DFT results

NbTiO₄ (space group Cmmm), (100) surface, 6.6 Å film / PBEsol / electronic density of states near the Fermi level (within about 0.2 eV) 0.460 states/eV per atom